Calculated properties

| compound | symmetry | system | method | remark | result | measured |
|---|---|---|---|---|---|---|
| Rb2PdF6 | Fm-3m | -3% biaxial strain in the (001) plane | DFT (PBEsol) | - | volumetric mass density 4.299 g/cm3; mean NN distance 2.152 angstrom; shortest Rb–neighbor distance in the first coordination shell 2.947 angstrom; longest Rb bond length in the first coordination shell 3.023 angstrom; strain component in the direction normal to (001) 2.501 % | - |
| LuYAl2O6 | R32 | +0.5% biaxial strain in the (10-10) plane | DFT (PBEsol) | doubtful: the cells may differ in a second way, such as a distortion that only some of them made, so their differences needn't come from the stated change | volumetric mass density 6.864 g/cm3; mean NN distance 1.948 angstrom; shortest Al–neighbor distance in the first coordination shell 1.873 angstrom; longest Al bond length in the first coordination shell 1.903 angstrom; strain component in the direction normal to (10-10) -0.513 % | - |
| GaIn2N3 | Imm2, #44 | - | DFT (r2SCAN) | - | volumetric mass density 6.688 g/cm3; mean NN distance 2.024 angstrom; length of lattice vector a 3.405 angstrom; lattice constant b 10.27 angstrom; length of lattice vector c 4.850 angstrom; average of the 4 shortest interatomic distances from the N site 2.097 angstrom | - |
| GeBiSbSe4 | R3m, #160 | - | rev-vdW-DF2 | - | volumetric mass density 6.736 g/cm3; mean NN distance 2.804 angstrom; length of lattice vector a 4.003 angstrom; length of lattice vector c 38.34 angstrom; average distance from the Se site to the atoms in its nearest-neighbour shell 2.882 angstrom | - |
| spinel MgIn2O4 | Fd-3m | - | DFT (PBE) | - | volumetric mass density 5.699 g/cm3; mean NN distance 2.097 angstrom; length of lattice vector a 9.050 angstrom; average of the 4 shortest interatomic distances from the Mg site 2.052 angstrom | a = 8.83 Å (H1_1 (spinel type), diffraction) |
| Pb2CGe | P-4m2, #115 | - | DFT (PBEsol) | - | volumetric mass density 8.388 g/cm3; mean NN distance 2.453 angstrom; length of lattice vector a 4.004 angstrom; average of the 2 shortest interatomic distances from the Pb site 2.370 angstrom | - |
| InAl2BN4 | Pm | - | DFT (PBE) | - | volumetric mass density 4.579 g/cm3; mean NN distance 1.764 angstrom; length of lattice vector a 5.044 angstrom; lattice constant b 3.132 angstrom; length of lattice vector c 5.412 angstrom; β angle of the conventional unit cell 91.54 ° | - |
| ZnO (zinc monoxide) | - | - | DFT (PBE) | - | volumetric mass density 5.477 g/cm3; mean NN distance 1.999 angstrom; length of lattice vector a 3.281 angstrom; length of lattice vector c 5.294 angstrom; average of the 4 shortest interatomic distances from the O site 2.001 angstrom | density = 5.6 g/cm³ (pigment), a = 3.249, c = 5.207 Å (wurtzite, 298 K, natural zincite) |